| formula | space group | theory | Young's modulus [GPa] | G-modulus [GPa] | bulk modulus [GPa] | A_U |
|---|---|---|---|---|---|---|
| CdZnGe2P4 | I-4 | HSE06 hybrid DFT | 115.3 | 46 | 79 | 0.51 |